Relaxed structures from a DFT study of interstitial C at the (101) twin boundary in MnP-type NiSi

They can include metastable forms and reference structures, such as a clean host or a free molecule. Learned potentials proposed many of the starting structures, and made any amorphous part.

A periodic cell (112 Ni and 112 Si atoms), relaxed in r2SCAN with the first 40 atoms held:
224
Lattice="6.6893 7.5588 0 -6.6893 7.5588 0 0 0 26.6576" pbc="T T T"
Si -4.18 5.128 0.208
Si 2.509 5.129 0.208
Si -0.836 4.463 0.3
Ni -2.244 6.385 0.345
Ni 0.572 6.385 0.345
Ni 4.445 6.385 0.345
Si -0.836 12.023 0.3
Ni 0.572 13.943 0.345
Ni -2.636 4.137 1.7
Ni 0.964 4.137 1.699
Ni -2.636 11.696 1.7
Ni 0.964 11.696 1.699
Si 0.841 1.821 1.822
Ni -4.182 7.773 1.778
Ni 2.507 7.773 1.778
Si -2.514 9.378 1.822
Si 0.841 9.38 1.822
Si 4.175 9.378 1.822
Ni -0.835 7.816 1.908
Ni 5.854 7.816 1.908
Ni -0.835 4.036 24.75
Ni -0.835 11.595 24.75
Si -2.514 5.599 24.836
Si 0.841 5.6 24.835
Si 4.175 5.599 24.836
Si 0.841 13.159 24.835
Ni 2.507 3.994 24.88
Ni 2.507 11.553 24.88
Ni -5.725 7.917 24.958
Ni -2.636 7.916 24.958
Ni 0.964 7.916 24.958
Ni 4.053 7.916 24.958
Ni -2.244 2.605 26.313
Ni 0.572 2.605 26.313
Ni -2.244 10.165 26.313
Ni 0.572 10.164 26.313
Si -0.836 8.243 26.357
Si 5.853 8.243 26.357
Si -4.18 8.908 26.449
Si 2.509 8.908 26.449
Si -2.507 6.303 2.584
Si 0.828 6.301 2.582
Si 4.183 6.304 2.581
Si 0.836 13.861 2.581
Si -0.837 4.366 3.193
Si -0.834 11.926 3.181
Si 2.505 4.403 3.305
Si 2.508 11.96 3.316
Si -4.184 8.859 3.829
Si 2.507 8.861 3.822
Si -0.838 1.303 3.878
Si -0.835 8.859 3.885
Ni -2.506 2.866 4.024
Ni 0.828 2.864 4.024
Ni -2.505 10.422 4.013
Ni 0.832 10.423 4.024
Ni -4.183 6.607 4.134
Ni -0.838 6.571 4.139
Ni 2.503 6.607 4.122
Ni -0.834 14.13 4.128
Ni -2.515 8.197 5.447
Ni 4.175 8.214 5.437
Ni -0.834 4.363 5.503
Ni 2.505 4.352 5.524
Ni -5.859 8.214 5.454
Ni 0.852 8.214 5.453
Ni -0.833 11.914 5.479
Ni 2.507 11.921 5.545
Si -2.507 5.939 5.688
Si 0.837 5.947 5.68
Si 4.182 5.939 5.65
Si 0.834 13.505 5.68
Si -2.507 2.86 6.295
Si 0.823 2.858 6.299
Si -2.507 10.4 6.272
Si 0.839 10.416 6.299
Si -4.185 8.473 7.012
Si -0.834 8.468 7.007
Si 2.518 8.504 7.021
Si 5.841 8.499 7.017
Si 2.52 5.388 7.609
Si -0.853 12.939 7.594
Si -4.185 5.397 7.664
Si -0.837 5.389 7.651
Ni 4.179 6.98 7.746
Ni -5.872 6.971 7.791
Ni -2.509 6.958 7.799
Ni 0.847 6.971 7.791
Ni -0.85 10.67 7.846
Ni -0.855 3.137 7.878
Ni 2.519 3.114 7.85
Ni 2.523 10.7 7.882
Ni -2.508 4.772 9.239
Ni 0.896 4.754 9.151
Ni -2.507 12.282 9.161
Ni 0.771 12.313 9.15
Ni -4.172 8.438 9.267
Ni -0.845 8.438 9.268
Ni 2.551 8.5 9.275
Ni 5.809 8.499 9.275
Si 0.847 2.45 9.415
Si -2.509 10.008 9.447
Si 0.821 10.009 9.415
Si 4.18 10.14 9.667
Si 4.18 6.924 9.961
Si -5.929 7.001 10.074
Si -2.509 6.978 10.057
Si 0.907 7 10.075
Si -4.359 4.997 10.746
Si -0.661 4.999 10.747
Si 2.533 5.061 10.742
Si -0.861 12.62 10.743
Ni 0.894 3.503 11.395
Ni -2.511 11.105 11.443
Ni 0.774 11.061 11.395
Si -0.876 2.014 11.479
Si -4.172 9.496 11.472
Si -0.851 9.497 11.473
Si 2.545 9.574 11.479
Ni -4.234 7.233 11.591
Ni -0.787 7.234 11.593
Ni 2.671 7.245 11.595
Ni 5.687 7.246 11.597
Ni -2.511 5.421 11.817
Ni 2.348 4.948 12.99
Si -5.962 6.936 13.048
Si 0.942 6.935 13.049
Ni -0.677 12.507 12.991
Ni -0.388 4.949 13.051
Si -2.51 7.235 13.113
Ni 2.055 12.508 13.051
Si -2.512 3.495 13.249
Si 4.179 6.493 13.178
Si -2.51 10.423 13.54
Ni -0.783 1.234 13.631
Si 0.817 3.013 13.598
Ni 2.456 8.795 13.631
Si 0.854 10.57 13.597
Ni -4.276 8.743 13.688
Ni -0.743 8.743 13.689
Ni -0.979 3.478 15.025
Ni 2.648 11.037 15.027
Ni 2.557 3.435 15.062
Ni -0.886 10.994 15.06
Si 2.516 5.748 15.164
Si -4.166 5.783 15.174
Si -0.857 5.784 15.176
Ni -5.893 7.366 15.225
Ni 0.873 7.366 15.225
Ni 4.179 7.358 15.217
Si -0.849 13.307 15.165
Ni -2.511 7.366 15.272
Si -0.872 1.32 15.889
Si -4.206 8.851 15.949
Si -0.813 8.85 15.949
Si 2.543 8.879 15.89
Si 0.795 3.209 16.55
Si -2.508 10.744 16.627
Si 0.873 10.767 16.551
Si -2.509 3.203 16.655
Si -2.509 6.259 17.244
Si 0.84 6.286 17.199
Si 4.181 6.258 17.207
Si 0.829 13.845 17.199
Ni -0.818 4.718 17.386
Ni 2.489 4.701 17.367
Ni -0.818 12.259 17.367
Ni 2.489 12.277 17.386
Ni 0.8 1.007 17.473
Ni -2.508 8.541 17.492
Ni 4.182 8.537 17.487
Ni 0.868 8.566 17.473
Ni -4.195 6.927 18.807
Ni -0.826 6.924 18.812
Ni 2.51 6.916 18.799
Ni 5.85 6.913 18.804
Ni -2.51 3.214 18.887
Ni 0.825 3.208 18.851
Ni -2.51 10.762 18.87
Ni 0.841 10.766 18.851
Si -0.845 1.617 19.04
Si -4.196 9.189 19.011
Si -0.826 9.182 19.023
Si 2.513 9.184 19.026
Si 2.504 4.712 19.631
Si -0.833 12.265 19.636
Si 2.501 12.28 19.645
Si -0.83 4.715 19.65
Si -5.865 6.64 20.374
Si -2.507 6.648 20.367
Si 0.84 6.64 20.374
Si 4.183 6.635 20.369
Si 0.832 2.177 20.973
Si -2.507 9.728 20.977
Si 0.839 9.735 20.973
Si 4.182 9.735 20.99
Ni 2.512 8.146 21.125
Ni -4.185 8.151 21.12
Ni -2.515 4.443 21.211
Ni 0.844 4.436 21.212
Ni 5.85 8.148 21.167
Ni -0.831 8.151 21.161
Ni -2.514 11.992 21.205
Ni 0.839 11.995 21.212
Ni -0.837 2.798 22.525
Ni -4.182 10.389 22.527
Ni -0.837 10.353 22.521
Ni 2.506 10.392 22.531
Ni -5.863 6.648 22.639
Ni -2.505 6.648 22.635
Ni 0.834 6.648 22.639
Ni 4.184 6.645 22.636
Si -4.184 5.086 22.834
Si -0.836 5.086 22.778
Si 2.51 5.082 22.833
Si -0.84 12.64 22.777
Si -4.182 8.183 23.345
Si 2.509 8.186 23.349
Si -0.837 8.148 23.467
Si 5.852 8.149 23.471
Si 0.833 2.524 24.075
Si -2.506 10.082 24.075
Si 0.831 10.082 24.075
Si 4.183 10.084 24.077

A periodic cell (1 C, 112 Ni and 112 Si atoms), relaxed in r2SCAN with the first 40 atoms held:
225
Lattice="6.6893 7.5588 0 -6.6893 7.5588 0 0 0 26.6576" pbc="T T T"
Si -4.18 5.128 0.208
Si 2.509 5.129 0.208
Si -0.836 4.463 0.3
Ni -2.244 6.385 0.345
Ni 0.572 6.385 0.345
Ni 4.445 6.385 0.345
Si -0.836 12.023 0.3
Ni 0.572 13.943 0.345
Ni -2.636 4.137 1.7
Ni 0.964 4.137 1.699
Ni -2.636 11.696 1.7
Ni 0.964 11.696 1.699
Si 0.841 1.821 1.822
Ni -4.182 7.773 1.778
Ni 2.507 7.773 1.778
Si -2.514 9.378 1.822
Si 0.841 9.38 1.822
Si 4.175 9.378 1.822
Ni -0.835 7.816 1.908
Ni 5.854 7.816 1.908
Ni -0.835 4.036 24.75
Ni -0.835 11.595 24.75
Si -2.514 5.599 24.836
Si 0.841 5.6 24.835
Si 4.175 5.599 24.836
Si 0.841 13.159 24.835
Ni 2.507 3.994 24.88
Ni 2.507 11.553 24.88
Ni -5.725 7.917 24.958
Ni -2.636 7.916 24.958
Ni 0.964 7.916 24.958
Ni 4.053 7.916 24.958
Ni -2.244 2.605 26.313
Ni 0.572 2.605 26.313
Ni -2.244 10.165 26.313
Ni 0.572 10.164 26.313
Si -0.836 8.243 26.357
Si 5.853 8.243 26.357
Si -4.18 8.908 26.449
Si 2.509 8.908 26.449
Si -2.506 6.301 2.584
Si 0.831 6.301 2.584
Si 4.183 6.304 2.585
Si 0.832 13.86 2.584
Si -0.835 4.363 3.192
Si -0.836 11.926 3.192
Si 2.507 4.403 3.314
Si 2.506 11.956 3.315
Si -4.18 8.858 3.827
Si 2.506 8.861 3.831
Si -0.834 1.302 3.886
Si -0.838 8.857 3.884
Ni -2.505 2.863 4.027
Ni 0.835 2.862 4.031
Ni -2.505 10.423 4.025
Ni 0.826 10.421 4.031
Ni -4.182 6.603 4.132
Ni -0.838 6.567 4.137
Ni 2.505 6.611 4.13
Ni -0.835 14.133 4.137
Ni -2.514 8.205 5.447
Ni -0.829 4.358 5.499
Ni 2.51 4.359 5.541
Ni -5.842 8.215 5.461
Ni 0.838 8.215 5.462
Ni 4.176 8.206 5.457
Ni -0.835 11.919 5.498
Ni 2.501 11.915 5.541
Si -2.507 5.938 5.678
Si 0.838 5.949 5.686
Si 4.182 5.942 5.674
Si 0.834 13.509 5.688
Si -2.507 2.851 6.293
Si 0.842 2.855 6.308
Si -2.506 10.407 6.295
Si 0.823 10.414 6.31
Si -4.171 8.496 7.03
Si -0.846 8.49 7.025
Si 2.508 8.482 7.034
Si 5.855 8.476 7.029
Si -4.175 5.389 7.641
Si -0.845 5.381 7.626
Si 2.502 5.398 7.635
Si -0.833 12.949 7.622
Ni -5.843 6.978 7.808
Ni -2.509 6.97 7.784
Ni 0.819 6.979 7.808
Ni 4.18 6.97 7.788
Ni -0.842 3.121 7.866
Ni 2.527 3.132 7.893
Ni -0.859 10.687 7.89
Ni 2.512 10.683 7.871
Ni -2.506 4.719 9.192
Ni 0.827 4.752 9.168
Ni 4.181 4.751 9.199
Ni 0.843 12.31 9.169
Ni -4.164 8.469 9.296
Ni -0.852 8.469 9.297
Ni 2.496 8.471 9.304
Ni 5.866 8.47 9.303
Si 0.846 2.47 9.439
Si 0.824 10.029 9.44
Si 4.181 10.025 9.493
Si -2.509 10.1 9.632
Si -2.508 6.922 10.026
Si 4.181 6.912 10.024
Si -5.863 6.949 10.096
Si 0.844 6.95 10.096
Si -4.198 5.011 10.732
Si -0.818 5.013 10.732
Si 2.496 5.038 10.737
Si -0.825 12.597 10.737
Ni 0.864 3.517 11.428
Ni 0.805 11.077 11.427
Si -0.844 1.972 11.514
Ni -2.507 3.575 11.526
Si -4.243 9.419 11.485
Si -0.777 9.42 11.486
Si 2.514 9.533 11.515
Ni -4.132 7.153 11.597
Ni -0.886 7.155 11.599
Ni 2.61 7.219 11.608
Ni 5.75 7.218 11.608
C -2.51 10.143 11.651
Ni -2.51 8.554 12.914
Ni -0.584 4.958 12.981
Ni 2.25 5.015 13.003
Ni 2.257 12.517 12.981
Ni -0.58 12.574 13.003
Si -2.509 6.259 13.125
Si 4.18 6.504 13.126
Si -5.877 6.867 13.072
Si 0.859 6.869 13.072
Si -2.51 11.34 13.109
Si 4.18 10.107 13.541
Ni -4.748 8.768 13.637
Ni -0.274 8.767 13.639
Ni -0.651 1.173 13.689
Si 0.813 3.161 13.656
Ni 2.321 8.732 13.69
Si 0.858 10.719 13.655
Ni 2.687 3.465 14.96
Ni -1.015 11.024 14.959
Ni -0.962 3.451 15.053
Ni -2.507 7.328 15.136
Ni 2.632 11.01 15.055
Si -4.192 5.755 15.165
Si -0.826 5.753 15.166
Si 2.52 5.772 15.205
Ni 4.18 7.364 15.175
Si -0.851 13.331 15.206
Ni -5.88 7.317 15.279
Ni 0.861 7.317 15.279
Si -4.155 8.84 15.805
Si -0.86 8.842 15.808
Si -0.827 1.289 15.939
Si 2.499 8.848 15.94
Si 0.871 3.214 16.508
Si 0.801 10.774 16.508
Si -2.508 10.723 16.623
Si -2.508 3.185 16.663
Si -2.508 6.26 17.16
Si 0.837 6.276 17.242
Si 4.181 6.275 17.211
Si 0.834 13.836 17.242
Ni -0.817 4.702 17.367
Ni 2.513 4.702 17.366
Ni -2.507 8.527 17.438
Ni -0.84 12.261 17.367
Ni 2.49 12.262 17.366
Ni 0.879 1.022 17.458
Ni 4.182 8.534 17.483
Ni 0.792 8.58 17.459
Ni 0.852 3.206 18.829
Ni -4.166 6.913 18.79
Ni -0.853 6.909 18.795
Ni 2.504 6.928 18.801
Ni 5.855 6.925 18.806
Ni 0.815 10.766 18.829
Ni -2.509 3.204 18.885
Ni -2.508 10.772 18.86
Si -0.819 1.625 19.015
Si -4.164 9.18 19.004
Si -0.854 9.172 19.018
Si 2.488 9.191 19.002
Si -0.828 4.702 19.635
Si 2.508 4.721 19.633
Si -0.836 12.275 19.638
Si 2.501 12.268 19.63
Si -5.848 6.642 20.364
Si -2.506 6.629 20.369
Si 0.825 6.642 20.364
Si 4.182 6.647 20.368
Si 0.844 2.178 20.96
Si -2.507 9.737 20.97
Si 0.827 9.738 20.961
Si 4.182 9.723 20.98
Ni -4.175 8.147 21.114
Ni 2.5 8.152 21.115
Ni -2.514 4.43 21.204
Ni 0.845 4.436 21.201
Ni -0.84 8.149 21.155
Ni 5.862 8.152 21.155
Ni -2.514 12 21.206
Ni 0.839 11.995 21.201
Ni -0.833 2.793 22.517
Ni -4.181 10.391 22.524
Ni -0.838 10.356 22.518
Ni 2.504 10.387 22.523
Ni -5.856 6.647 22.634
Ni -2.504 6.643 22.634
Ni 0.827 6.647 22.633
Ni 4.184 6.648 22.633
Si -4.182 5.08 22.83
Si -0.837 5.079 22.773
Si 2.507 5.085 22.832
Si -0.836 12.643 22.776
Si -4.18 8.184 23.342
Si 2.506 8.183 23.343
Si -0.838 8.149 23.464
Si 5.854 8.148 23.464
Si 0.834 2.523 24.073
Si -2.506 10.083 24.074
Si 0.83 10.082 24.073
Si 4.183 10.083 24.072

A slab (1 C, 112 Ni and 112 Si atoms), relaxed in r2SCAN with the first 40 atoms held:
225
Lattice="6.6893 7.5588 0 -6.6893 7.5588 0 0 0 38.27" pbc="T T F"
Ni -0.835 4.032 16.086
Ni -0.835 11.591 16.086
Ni 2.51 3.987 16.232
Si -2.513 5.596 16.167
Si 0.843 5.596 16.166
Si 4.176 5.596 16.167
Ni 2.51 11.546 16.232
Si 0.843 13.155 16.166
Ni -5.717 7.916 16.297
Ni -2.641 7.917 16.297
Ni 0.972 7.916 16.297
Ni 4.048 7.916 16.297
Ni -2.233 2.606 17.647
Ni 0.563 2.605 17.648
Ni -2.233 10.165 17.647
Ni 0.563 10.163 17.648
Si -0.835 8.24 17.679
Si 5.854 8.24 17.679
Si -4.179 8.942 17.774
Si 2.51 8.942 17.774
Si -4.178 5.164 18.203
Si 2.511 5.164 18.203
Si -0.835 4.461 18.295
Ni -2.232 6.383 18.331
Ni 0.562 6.382 18.329
Ni 4.457 6.383 18.331
Si -0.835 12.02 18.295
Ni 0.562 13.941 18.329
Ni -2.638 4.144 19.686
Ni 0.971 4.143 19.681
Ni -2.638 11.704 19.686
Ni 0.971 11.702 19.681
Si 0.845 1.825 19.814
Ni -4.18 7.777 19.752
Ni 2.509 7.777 19.752
Si -2.514 9.383 19.81
Si 0.845 9.383 19.814
Si 4.175 9.383 19.81
Ni -0.833 7.823 19.89
Ni 5.856 7.823 19.89
Ni -0.835 3.483 6.493
Ni 2.509 3.48 6.497
Si -4.18 5.721 6.549
Si 2.511 5.721 6.549
Ni -5.85 7.279 6.548
Ni -2.512 7.28 6.549
Ni 0.842 7.28 6.548
Ni 4.18 7.279 6.549
Ni -0.835 11.04 6.493
Ni 2.509 11.039 6.497
Si -0.835 5.726 6.551
Si -0.835 13.282 6.55
Si -0.835 1.274 7.085
Si -4.181 8.832 7.095
Si -0.836 8.831 7.086
Si 2.51 8.832 7.095
Si -2.506 3.148 7.88
Si 0.835 3.148 7.88
Si -2.506 10.706 7.88
Si 0.835 10.706 7.88
Si -2.507 6.268 8.539
Si 0.837 6.268 8.539
Si 4.184 6.268 8.539
Si 0.836 13.827 8.539
Ni -0.835 4.717 8.748
Ni 2.51 4.717 8.748
Ni -0.835 12.274 8.749
Ni 2.509 12.276 8.748
Ni 0.831 0.975 8.789
Ni -2.503 8.533 8.788
Ni 0.832 8.533 8.789
Ni 4.188 8.533 8.788
Ni -4.18 6.922 10.15
Ni 2.51 6.922 10.15
Ni -2.508 3.211 10.178
Ni 0.836 3.211 10.178
Ni -0.835 6.919 10.156
Ni 5.854 6.919 10.156
Ni -2.508 10.77 10.178
Ni 0.836 10.77 10.178
Si -0.837 1.619 10.32
Si -4.181 9.183 10.303
Si -0.837 9.178 10.319
Si 2.509 9.183 10.303
Si -0.834 4.714 10.988
Si 2.511 4.719 10.983
Si -0.834 12.272 10.988
Si 2.511 12.278 10.983
Si -5.854 6.637 11.705
Si -2.505 6.638 11.705
Si 0.835 6.638 11.704
Si 4.184 6.638 11.705
Si 0.837 2.176 12.283
Si -2.505 9.734 12.283
Si 0.837 9.735 12.283
Si 4.184 9.734 12.283
Ni -4.18 8.157 12.445
Ni 2.51 8.157 12.445
Ni -0.833 8.156 12.487
Ni 5.856 8.156 12.488
Ni -2.512 4.431 12.551
Ni 0.845 4.431 12.551
Ni -2.512 11.989 12.551
Ni 0.845 11.99 12.551
Ni -0.836 2.787 13.849
Ni -0.836 10.346 13.848
Ni -4.18 10.383 13.854
Ni 2.509 10.383 13.854
Ni -5.858 6.643 13.975
Ni -2.504 6.643 13.975
Ni 0.832 6.643 13.975
Ni 4.186 6.643 13.975
Si -0.836 5.077 14.112
Si -0.835 12.636 14.112
Si -4.18 5.074 14.173
Si 2.51 5.074 14.173
Si -4.18 8.181 14.673
Si 2.51 8.181 14.673
Si -0.835 8.145 14.798
Si 5.854 8.145 14.798
Si 0.834 2.522 15.406
Si -2.506 10.081 15.405
Si 0.835 10.081 15.405
Si 4.183 10.08 15.405
Si -2.505 6.31 20.571
Si 0.834 6.308 20.569
Si 4.185 6.31 20.571
Si 0.833 13.866 20.569
Si -0.833 4.371 21.176
Si -0.833 11.931 21.178
Si 2.508 4.409 21.302
Si 2.508 11.965 21.301
Si -4.18 8.863 21.811
Si 2.51 8.863 21.813
Si -0.835 1.304 21.871
Si -0.834 8.864 21.869
Ni -2.503 2.867 22.012
Ni 0.832 2.869 22.009
Ni -2.503 10.428 22.007
Ni 0.831 10.428 22.009
Ni -4.184 6.613 22.12
Ni -0.833 6.577 22.125
Ni 2.508 6.613 22.121
Ni -0.834 14.135 22.126
Ni -5.846 8.221 23.447
Ni -2.513 8.217 23.436
Ni 0.846 8.221 23.447
Ni 4.177 8.217 23.444
Ni -0.826 4.373 23.485
Ni 2.507 4.375 23.529
Ni -0.83 11.933 23.487
Ni 2.504 11.932 23.527
Si -2.505 5.949 23.66
Si 0.841 5.966 23.683
Si 4.184 5.952 23.67
Si 0.833 13.524 23.684
Si -2.505 2.861 24.279
Si 0.834 2.862 24.283
Si -2.505 10.417 24.272
Si 0.835 10.421 24.283
Si -0.83 0.937 25.023
Si -4.18 8.5 25.017
Si -0.832 8.495 25.012
Si 2.506 8.502 25.029
Si -4.181 5.41 25.628
Si -0.834 5.401 25.614
Si 2.504 5.412 25.641
Si -0.831 12.963 25.627
Ni -0.841 3.146 25.841
Ni 2.516 3.15 25.846
Ni -5.852 6.991 25.826
Ni -2.506 6.987 25.752
Ni 0.832 6.991 25.825
Ni 4.183 6.995 25.769
Ni -0.843 10.706 25.841
Ni 2.515 10.708 25.847
Ni -2.505 4.726 27.169
Ni 0.818 4.788 27.173
Ni 4.184 4.767 27.184
Ni 0.857 12.347 27.173
Ni -0.818 0.939 27.302
Ni -4.172 8.488 27.284
Ni -0.842 8.487 27.284
Ni 2.495 8.499 27.301
Si 0.855 2.501 27.413
Si 0.819 10.06 27.412
Si -2.507 10.069 27.454
Si 4.183 10.06 27.49
Si -2.507 6.914 27.977
Si 4.183 6.972 27.995
Si -5.82 6.996 28.163
Si 0.805 6.996 28.163
Si 2.475 5.099 28.724
Si -0.799 12.659 28.724
Si -4.167 5.033 28.757
Si -0.845 5.033 28.757
Si -0.819 2.007 29.445
Ni 0.869 3.539 29.392
Si 2.493 9.567 29.447
Ni 0.805 11.098 29.392
Si -4.123 9.533 29.479
Si -0.894 9.532 29.476
Ni -2.508 11.213 29.492
Ni -2.506 3.591 29.64
Ni -3.984 7.201 29.62
Ni -1.032 7.201 29.62
Ni 2.654 7.235 29.644
Ni 5.71 7.235 29.645
Si -2.508 5.841 30.912
Si 4.182 6.109 30.946
Ni -0.405 5.023 30.97
Ni 2.189 5.029 31
Si -5.81 6.972 31.047
Si 0.794 6.972 31.045
Ni -0.516 12.588 31
Ni 2.079 12.583 30.971
Si 4.182 9.497 31.393
C -2.508 11.9 31.44
Ni -0.369 1.281 31.514
Ni 2.043 8.84 31.514
Ni -4.506 8.85 31.544
Ni -0.508 8.852 31.542
Si 0.92 3.129 31.637
Si -2.507 10.057 31.6
Si 0.755 10.689 31.638

A slab (1 C, 112 Ni and 112 Si atoms), relaxed in r2SCAN with the first 40 atoms held:
225
Lattice="6.6893 7.5588 0 -6.6893 7.5588 0 0 0 38.27" pbc="T T F"
Ni -0.835 4.032 16.086
Ni -0.835 11.591 16.086
Ni 2.51 3.987 16.232
Si -2.513 5.596 16.167
Si 0.843 5.596 16.166
Si 4.176 5.596 16.167
Ni 2.51 11.546 16.232
Si 0.843 13.155 16.166
Ni -5.717 7.916 16.297
Ni -2.641 7.917 16.297
Ni 0.972 7.916 16.297
Ni 4.048 7.916 16.297
Ni -2.233 2.606 17.647
Ni 0.563 2.605 17.648
Ni -2.233 10.165 17.647
Ni 0.563 10.163 17.648
Si -0.835 8.24 17.679
Si 5.854 8.24 17.679
Si -4.179 8.942 17.774
Si 2.51 8.942 17.774
Si -4.178 5.164 18.203
Si 2.511 5.164 18.203
Si -0.835 4.461 18.295
Ni -2.232 6.383 18.331
Ni 0.562 6.382 18.329
Ni 4.457 6.383 18.331
Si -0.835 12.02 18.295
Ni 0.562 13.941 18.329
Ni -2.638 4.144 19.686
Ni 0.971 4.143 19.681
Ni -2.638 11.704 19.686
Ni 0.971 11.702 19.681
Si 0.845 1.825 19.814
Ni -4.18 7.777 19.752
Ni 2.509 7.777 19.752
Si -2.514 9.383 19.81
Si 0.845 9.383 19.814
Si 4.175 9.383 19.81
Ni -0.833 7.823 19.89
Ni 5.856 7.823 19.89
Ni -0.835 3.484 6.493
Ni 2.509 3.481 6.497
Si -4.181 5.721 6.548
Si 2.511 5.721 6.548
Ni -5.85 7.279 6.548
Ni -2.513 7.28 6.549
Ni 0.842 7.28 6.548
Ni 4.18 7.28 6.549
Ni -0.835 11.04 6.493
Ni 2.509 11.039 6.496
Si -0.836 5.726 6.551
Si -0.835 13.283 6.55
Si -0.835 1.274 7.085
Si -4.182 8.833 7.094
Si -0.836 8.831 7.086
Si 2.51 8.832 7.095
Si -2.506 3.148 7.88
Si 0.835 3.148 7.88
Si -2.506 10.707 7.88
Si 0.835 10.706 7.88
Si -2.507 6.268 8.539
Si 0.837 6.268 8.538
Si 4.184 6.268 8.539
Si 0.836 13.827 8.538
Ni -0.835 4.717 8.748
Ni 2.51 4.717 8.748
Ni -0.835 12.275 8.749
Ni 2.509 12.276 8.748
Ni 0.831 0.975 8.788
Ni -2.503 8.534 8.788
Ni 0.832 8.534 8.788
Ni 4.188 8.534 8.788
Ni -4.18 6.922 10.15
Ni 2.51 6.922 10.15
Ni -2.508 3.211 10.178
Ni 0.836 3.211 10.178
Ni -0.835 6.92 10.156
Ni 5.854 6.92 10.156
Ni -2.508 10.77 10.178
Ni 0.836 10.77 10.178
Si -0.837 1.619 10.32
Si -4.181 9.183 10.303
Si -0.837 9.178 10.319
Si 2.509 9.183 10.303
Si -0.834 4.714 10.988
Si 2.511 4.719 10.983
Si -0.834 12.273 10.988
Si 2.511 12.278 10.983
Si -5.854 6.638 11.704
Si -2.505 6.638 11.705
Si 0.836 6.638 11.704
Si 4.184 6.638 11.705
Si 0.837 2.176 12.283
Si -2.505 9.734 12.283
Si 0.837 9.735 12.283
Si 4.184 9.734 12.283
Ni -4.18 8.158 12.445
Ni 2.51 8.158 12.445
Ni -0.834 8.156 12.487
Ni 5.856 8.156 12.488
Ni -2.512 4.431 12.55
Ni 0.845 4.431 12.551
Ni -2.512 11.989 12.551
Ni 0.845 11.99 12.551
Ni -0.836 2.787 13.849
Ni -0.836 10.346 13.848
Ni -4.18 10.383 13.854
Ni 2.509 10.383 13.854
Ni -5.858 6.643 13.975
Ni -2.504 6.643 13.975
Ni 0.832 6.643 13.975
Ni 4.186 6.643 13.975
Si -0.836 5.077 14.112
Si -0.835 12.636 14.112
Si -4.18 5.075 14.173
Si 2.509 5.074 14.173
Si -4.18 8.181 14.673
Si 2.51 8.181 14.673
Si -0.835 8.145 14.798
Si 5.854 8.145 14.798
Si 0.835 2.522 15.406
Si -2.506 10.081 15.405
Si 0.834 10.081 15.405
Si 4.183 10.08 15.405
Si -2.504 6.309 20.57
Si 0.833 6.307 20.57
Si 4.184 6.31 20.571
Si 0.835 13.866 20.568
Si -0.833 4.371 21.177
Si -0.833 11.93 21.176
Si 2.507 4.407 21.302
Si 2.508 11.966 21.3
Si -4.18 8.862 21.814
Si 2.507 8.86 21.815
Si -0.832 1.303 21.87
Si -0.835 8.864 21.869
Ni -2.504 2.866 22.006
Ni 0.832 2.867 22.014
Ni -2.503 10.428 22.009
Ni 0.832 10.426 22.011
Ni -4.181 6.612 22.12
Ni -0.835 6.577 22.125
Ni 2.505 6.611 22.123
Ni -0.832 14.134 22.124
Ni -2.51 8.216 23.437
Ni 4.181 8.21 23.434
Ni -0.832 4.372 23.485
Ni 2.507 4.373 23.53
Ni -5.845 8.219 23.454
Ni 0.837 8.217 23.454
Ni -0.827 11.93 23.485
Ni 2.506 11.929 23.524
Si 4.187 5.947 23.667
Si -2.506 5.952 23.67
Si 0.833 5.961 23.684
Si 0.838 13.52 23.678
Si -2.503 2.851 24.268
Si 0.83 2.864 24.288
Si -2.502 10.415 24.276
Si 0.833 10.419 24.287
Si -4.174 8.502 25.021
Si -0.84 8.49 25.028
Si 2.511 8.492 25.016
Si 5.854 8.489 25.024
Si -4.179 5.401 25.627
Si -0.841 5.398 25.619
Si 2.503 5.41 25.636
Si -0.83 12.958 25.62
Ni -0.854 3.138 25.849
Ni 2.518 3.15 25.843
Ni -5.848 6.99 25.818
Ni -2.512 6.985 25.778
Ni 0.831 6.987 25.832
Ni 4.183 6.985 25.767
Ni -0.845 10.701 25.849
Ni 2.526 10.697 25.836
Ni -2.514 4.741 27.188
Ni 4.185 4.732 27.18
Ni 0.825 4.793 27.166
Ni 0.846 12.326 27.16
Ni -4.183 8.498 27.292
Ni -0.841 8.481 27.306
Ni 2.525 8.479 27.287
Ni 5.86 8.491 27.309
Si 0.837 2.506 27.388
Si 0.846 10.038 27.387
Si -2.508 10.065 27.492
Si 4.183 10.066 27.487
Si -2.537 6.942 28.019
Si 4.189 6.925 27.996
Si -5.83 6.974 28.13
Si 0.838 6.985 28.17
Si -4.194 5.05 28.744
Si -0.844 5.061 28.733
Si 2.509 5.052 28.73
Si -0.825 12.575 28.715
Ni 0.847 3.554 29.358
Si 2.523 9.529 29.43
Ni 0.843 11.062 29.375
Si -0.804 2.007 29.503
Si -0.845 9.536 29.458
Si -4.186 9.553 29.456
Ni -2.507 3.614 29.611
Ni -1.008 7.209 29.637
Ni 2.68 7.197 29.627
Ni 5.751 7.214 29.564
Ni -2.509 11.169 29.629
Ni -4.063 7.211 29.652
Ni -0.433 5.028 30.945
Si -2.499 5.848 30.891
Ni -0.369 12.526 30.931
Ni 2.125 5.013 30.956
Si 4.175 5.896 31.029
Ni 2.146 12.538 30.972
Si 0.843 6.937 31.061
Si -5.807 6.88 31.3
Si -2.529 9.542 31.388
Si 4.147 9.674 31.404
Ni -4.647 8.829 31.542
Ni -0.422 8.807 31.534
Ni 2.103 8.799 31.503
Ni -0.529 1.134 31.607
Si 0.705 3.076 31.569
C 5.693 6.766 31.575
Si 0.865 10.647 31.618
